formula  symmetry  case  method  remark  ω_max(Γ) [cm^-1]
VMnIrNi  Pmmm, No. 47  -  r2SCAN+rVV10  doubtful; without LO-TO splitting  286
LaCuGe  P-6m2, No. 187  (0001) in-plane biaxial strain of +1.5%  PBEsol  without LO-TO splitting  207
C5H5Br5  P21/c, No. 14  pressurized to 4 GPa  rVV10  without LO-TO splitting  3083
Si3Ge2Sn  I-4m2, No. 119  -  SevenNet-0 (machine-learned potential)  without LO-TO splitting  384
CrPt2  Immm  -  SevenNet-0 (machine-learned potential)  not the ground state; doubtful: it relaxed to a cell whose proportions differ from the given one's by over 8%; without LO-TO splitting  191
LaMgBi2  I4/mmm, No. 139  -  PBEsol  without LO-TO splitting  215
Y3Sc3C2  C2/m, No. 12  C2/m atomic arrangement with 61% mixed pairs  SevenNet-l3i5 (machine-learned potential)  without LO-TO splitting  524
ZrRuOsAl  F-43m  -  MACE-MPA-0 (machine-learned potential)  without LO-TO splitting  291
Cd6SnSSe6  R3m, No. 160  -  MACE-MPA-0 (machine-learned potential)  without LO-TO splitting  208
Hf5W2  R-3m, No. 166  -  PET-MAD-S 1.6 (machine-learned potential)  without LO-TO splitting  156
GaAlAs2  P-4m2  +1.8% shear strain between [100] and [001]  PBEsol  without LO-TO splitting  384
Sn2Pb3STe4  C2/m  -  SevenNet-l3i5 (machine-learned potential)  without LO-TO splitting  159
Ca2FeO3  Immm, No. 71  -  PET-OMat-S (machine-learned potential)  without LO-TO splitting  671
Hg2ZnSeTe2  P3m1  -  vdW-DF  without LO-TO splitting  168
VB4  Immm, No. 71  -  PET-OMat-S (machine-learned potential)  without LO-TO splitting  871
Pt6InAl  P4/mmm  -  PBEsol  without LO-TO splitting  254